Crystal; Space group; System; Theory; Calculated gap between filled and empty levels [eV]
AlGaNP; R3m, No. 160; neutral P antisite on the Al site, 28-atom cell; GGA-PBE; 0.000